With r2SCAN with semicore states, we obtain for an O atom (bonded to 2 Ga and 1 Zn at 1.85 to 2.04 Å) (the higher in coupling of 2 such) in amorphous In-Ga-Zn oxide (In:Ga:Zn = 1:3:2) (defect-free, quenched sample 7) (remark: such values missed their lab check; a learned potential made the glass) a quadrupole coupling C_Q of ¹⁷O of 4.28 MHz.
Calculations on NHNH on Mo(111) with rev-vdW-DF2 yield a zero-point energy change on adsorption of 0.06 eV, a net Bader charge on the adsorbate of -0.85 e, a work function change on adsorption (one adsorbate per 1.2 nm²) of -0.30 eV and a highest harmonic wavenumber of the adsorbate of 3297 cm-1.
With HSE06+rVV10 on r2SCAN+rVV10 geometries, we obtain for one manganese atom on an unsupported 1T-phase HfS₂ monolayer with one sulfur vacancy on the upper side (remark: the same calculation in r2SCAN+rVV10 missed its lab check) a binding energy (at its deepest site, against the free atom, positive if bound) of 2.13 eV, an energy relative to the free atom (at the transition state for passing through) of 0.02 eV, an energy relative to an adatom on the pristine sheet (at its deepest site) of -0.29 eV and an energy relative to an adatom on the pristine sheet (at the transition state for passing through) of 1.86 eV.
With r2SCAN on HSE06 geometries, we obtain for a vacancy–silicon defect pair (v_Ga–Si_Ga) in wurtzite gallium nitride (charge -1, spin 1/2, about C1 symmetry, nucleus: N with 4 Ga at 1.95 to 1.96 Å, 2.97 Å from the atom with the most spin) (remark: in a test radical the isotropic part was over 25% off the all-electron value) an isotropic ¹⁴N hyperfine coupling a of 5.52 MHz and an axial ¹⁴N hyperfine coupling b (A∥ = a + 2b) of 2.19 MHz.